DFT results

Q: What does r2SCAN give for Li6LaAs3(11-21) (space group P6_3mc, no. 186)?
A: The specific surface energy is 0.8 J/m^2.

Q: What does PBEsol give for La2Be2GeSi(11-28) (space group P6_3mc, no. 186)?
A: The specific surface energy is 1.4 J/m^2.